DFT results

neutral Mn atom interacting with a neutral Ta atom in vacuum, lowest of the calculated electronic states by scalar-relativistic r2SCAN => highest occupied orbital energy (0.7 Å apart) -2.80 eV, highest occupied orbital energy (0.8 Å apart) -3.55 eV, highest occupied orbital energy (0.9 Å apart) -3.69 eV, highest occupied orbital energy (1 Å apart) -3.72 eV, highest occupied orbital energy (1.1 Å apart) -3.77 eV, highest occupied orbital energy (1.2 Å apart) -3.82 eV
Zr4Al3 (P6/mmm), carbon in an interstitial position by PBEsol + defect scattering theory (remark: not checked against measurements) => residual resistivity in the dilute limit (averaged over directions) 39.7 μΩ cm per at.%
Al(C2H5)3 adsorbed on Al-terminated θ-CuAl2(001) precovered with 2.2 acac per nm², 1.83 nm² cell, acac: acetylacetonate by r2SCAN+rVV10//rev-vdW-DF2 (remark: the same calculation in rev-vdW-DF2 missed its lab check on clean surfaces; the surface itself rearranges; the layer rearranges into a higher form than its reference, and a lower one may exist; the layer has a lower arrangement that the search missed) => adsorption energy (negative if bound) -0.90 eV
SiGe (F-43m) at a substitutional B doping level of 7.3×10²⁰ cm⁻³ (Ge-site dopant fraction x = 3.12%), ordered alloy, neutral dopants in a periodic supercell, undoped r2SCAN lattice parameters, without SOC by HSE06 on r2SCAN geometries (remark: not checked against measurements) => Fermi level below the valence band edge 0.289 eV, Fermi level below the conduction band edge 1.339 eV
gaseous (allyl)(cyclopentadienyl)palladium (PdCp(allyl)), C atom (bonded to H, 2 C and Pd; C-C 1.40 to 1.44 Å, C-Pd 2.41 Å; one of 5 alike), isolated, in vacuum by r2SCAN+rVV10 => bond length C-H 1.08 Å
α-quartz SiO2(10-10) with 7.6 vicinal silanols per nm², surface O atom (bonded to Si, and to Si of the adsorbate; accepting an H bond from O; 0.2 Å below the adsorbate-free surface's top heavy atom) beside the adsorbed product of the step O-H* + SiMe3(NMe2) → O-SiMe3* + HNMe2, adsorbed at an areal density of 0.76/nm² by PBEsol ΔSCF on r2SCAN+rVV10 geometries (remark: its lab check passed, but had no case like this; the product may have lower forms) => core-level O 1s binding energy (from the vacuum level of the adsorbate-free surface, calibrated to one measured line) 537.79 eV, core-level O 1s binding-energy shift (relative to the substrate's own line) -0.29 eV
Cu_6 on clean ZrN(100), most favorable adsorption geometry found, cluster unreacted with the surface by r2SCAN+rVV10 (remark: this method missed its lab check) => binding energy per atom against isolated adatoms (positive if bound) 0.85 eV, energy to detach one atom as an isolated adatom 1.19 eV, energy per atom relative to the bulk metal 0.81 eV, binding energy per atom against free atoms (positive if bound) 3.33 eV, energy to split into adsorbed clusters of 4 and 2 atoms 1.71 eV, energy to split into adsorbed clusters of 3 and 3 atoms 2.19 eV
H-terminated Si(111) (one H per surface Si atom), band of the antisymmetric deformation of CH3 bonded to Si (6 modes per cell) at the reacting site after the step Si-H* + SiMe3(NMe2) → Si-SiMe3* + HNMe2, A_cell = 1.2 nm² by r2SCAN+rVV10 (remark: the product may have lower forms) => harmonic wavenumber (intensity-weighted mean) 1438 cm-1, harmonic wavenumber with D in place of H 1038 cm-1
the reactant complex of the gas-phase oxidative addition IrCl(CO)2 + HCl → IrHCl2(CO)2, singlet by PW6B95-D3(BJ)//ωB97X-D3(BJ) (remark: not checked against measurements) => enthalpy at 298 K relative to the separated reactants -67.3 kJ/mol
β-ZrF4(100) with one added ZrF4 unit, reaction Zr* + 4 F* + Sn(acac)2(g) → ZrF3(acac)(g) + SnF(acac)(g) at the added Zr atom (originally bonded to 6 F), 1.54 nm² cell by HSE06-D3(BJ)//r2SCAN+rVV10 (remark: r2SCAN+rVV10 missed its lab check on which materials etch) => overall reaction energy per atom removed 1.17 eV
gaseous CuMe2, name: dimethylcopper by ωB97M-V//ωB97X-D3(BJ) (remark: not checked against measurements; spin-contaminated) => vertical ionization energy 8.52 eV
a-Al2O3 (7.2 OH/nm²), reaction O-H* + MoOCl4 → O-MoOCl3* + HCl at a full inhibitor layer of ethanol (bound by EtOH + OH* → C2H5O* + H2O; 5.4 per nm²), less one molecule per cell,, slab cell with a surface area of 1.11 nm² by optB88-vdW//r2SCAN+rVV10 (remark: not checked against measurements; one patch of a glass that a learned potential made; the slab has a lower form) => reaction energy (from the separated reactants to the adsorbed products) 0.20 eV, reaction energy (from the separated reactants to the separated products) -0.33 eV
surface reaction CH2CHCCH2O_ads → CHCHCCH2O_ads + H_ads on single-crystal Ru(10-11) by r2SCAN+rVV10//rev-vdW-DF2 (remark: the same calculation in rev-vdW-DF2 missed its lab check) => activation barrier from the adsorbed reactant 0.28 eV
the gas-phase reaction BHBr2 → BHBr + Br by r2SCAN-D4//PBE0-D3(BJ) (remark: not checked against measurements) => reaction enthalpy at 298 K 419.2 kJ/mol
gas-phase EI fragmentation C2F5CH=CH2 + e⁻ → [F]⁺ + CH2CHCF2CF2 + 2e⁻, parent molecule: 3,3,4,4,4-pentafluoro-1-butene by B2GP-PLYP-D3(BJ)//ωB97X-D3(BJ) (remark: this method's mean absolute error is over its lab check's limit) => thermochemical threshold energy at 0 K 22.62 eV
SiMe3Cl adsorbed on Ge(100)-(2×1), with one H on each dimer atom, coverage 0.78 per nm², intact by r2SCAN+rVV10 => shortest nonbonded distance from adsorbate Cl to surface H 2.97 Å, largest change in Si-Cl bond length on adsorption 0.012 Å